First-principles data

Formula & Space group & Method & Remark & Electron effective mass m* [m_0] \\
\hline
CaAuO$_{2}$ & No. 12 & r²SCAN+D3(BJ)-ATM & - & 0.39 \\
TiHfPtSe$_{6}$ & No. 149 & r²SCAN+rVV10 & - & 1.10 \\
SrTe$_{3}$ & No. 127 & TASK & doubtful: the cell's symmetry or starting geometry may have kept it from a lower structure & 0.23 \\
CsRbPtH$_{2}$ & No. 160 & r²SCAN+rVV10 & - & 0.69 \\